Calculated properties

[HSE06 on r2SCAN+rVV10 geometries] freestanding (010)-oriented Hf0.5Zr0.5O2 thin film 6 cation layers thick, cut from the ferroelectric orthorhombic Pca2_1 phase, polarized along c, alternating planes of hafnium and zirconium, 1 oxygen per 27 Å² of each face exchanged for 2 fluorine apiece (remark: not checked against measurements; the bare film is only metastable): reaction energy relative to the bare film per O replaced by 2 F, consuming HF and releasing H2O (negative if favorable) = -2.466 eV, Δ(E_vac − E_VBM) relative to the bare film (bulk VBM, mean of the two faces) = 1.27 eV
[r2SCAN+rVV10] a free-standing (001) film of 6 cation layers cut from tetragonal (P42/nmc) HfO2, indexed on a 3.6 × 3.6 × 5.2 Å cell, with 1 × (3 O replaced by 2 N) on each face per 25 Å² cell (remark: not checked against measurements; the film left that phase as it relaxed, and what it became depends on the search; the bare film is only metastable): reaction energy per 3 O replaced by 2 N in the bare film, consuming NH3 and releasing H2O (negative if favorable) = 5.283 eV